Nd₂TiO₂N₂ (space group No. 64) / DFT (r2SCAN) (remark: without LO-TO splitting) / highest Γ-point phonon frequency: 853 cm⁻¹
LiPaP₂ (space group No. 141) / r²SCAN, of the electrons alone, at long wavelengths / birefringence magnitude: 0.446 / refractive index: 3.804